Simulation summary

[HSE06+D3(BJ)] HgAt2 (space group No. 137), In at the Hg position, 1-in-8 replacement: calculated largest spacing between adjacent energy levels near the Fermi level = 0.931 eV, calculated E_LUMO − E_HOMO = 0.000 eV
[r2SCAN] La2W2O9 (space group P-1), Mo substituting for La (site 1 of 2), 1 in 4 (remark: doubtful): calculated largest spacing between adjacent energy levels near the Fermi level = 1.481 eV
[HSE06] La5AlSe8 (space group I-4), neutral La vacancy (site 1 of 2), 28-atom cell: calculated largest spacing between adjacent energy levels near the Fermi level = 1.337 eV, calculated E_LUMO − E_HOMO = 0.000 eV
[PBEsol] cesium hexachloroniobate(V) (CsNbCl6) (space group No. 166), Zr at the Nb position, 1-in-4 replacement: calculated largest spacing between adjacent energy levels near the Fermi level = 1.972 eV, calculated E_LUMO − E_HOMO = 0.000 eV
[mTASK] BeAg2I4 (space group No. 121), Br at the I position, dopant: Br, 25%: calculated largest spacing between adjacent energy levels near the Fermi level = 4.218 eV, calculated E_LUMO − E_HOMO = 4.218 eV
[HSE06] Y3ScO6 (space group Cmc21), Al substituting for Sc, 1 in 4: calculated largest spacing between adjacent energy levels near the Fermi level = 5.824 eV, calculated E_LUMO − E_HOMO = 5.824 eV
[optPBE-vdW] Cs3MnO3 (space group No. 1), Ba at the Cs position (5-fold site), 1-in-12 replacement: calculated largest spacing between adjacent energy levels near the Fermi level = 0.560 eV, calculated E_LUMO − E_HOMO = 0.055 eV
[HSE03] MgZnMo2O8 (space group P2): calculated largest spacing between adjacent energy levels near the Fermi level = 3.467 eV, calculated E_LUMO − E_HOMO = 3.467 eV